Computed values

CH2NH* dissociation to CHNH* + H* over ε-TaN(10-11) with N termination
functional: harmonic transition-state theory on rev-vdW-DF2
remark: this method missed its lab check on barriers
log10 of the forward rate coefficient in s⁻¹ at 200 °C: 8.1
log10 of the forward rate coefficient in s⁻¹ at 300 °C: 8.9
log10 of the forward rate coefficient in s⁻¹ at 400 °C: 9.5
log10 of the site-normalized backward rate constant in s⁻¹ at unit coverages, 300 °C: 2.7
base-10 logarithm of the reactive sticking coefficient at 300 °C: 0.0

intermediate in the aqueous oxidation of the Si-Si bond of SiH(OSiH3)2-SiH3 (a cluster model of silicon's native oxide) by peracetic acid, 3 further explicit waters, etchant at 1 mol/L, multistep oxidation; at this point: adduct
functional: ωB97M-V/SMD//B3LYP-D4
Wiberg bond order between the central Si and the leaving Si: 0.88
IAO-derived charge of the silicon center: 1.21 e
IAO atomic charge on the departing Si atom: 0.30 e